r2SCAN+rVV10 run on W(110) (clean surface), tricarbonyl(trimethylenemethane)ruthenium adsorbed, surface cell area 1.13 nm² (remark: the adsorbed molecule has a nearly broken bond) finished: shortest distance from the molecule's C to the surface's W = 2.08 Å, shortest distance from the molecule's O to the surface's W = 2.01 Å, shortest distance from the molecule's H to the surface's W = 2.01 Å, elongation of the molecule's most stretched Ru-C bond on adsorption = 74 %, net Bader charge of the adsorbed molecule = -3.31 e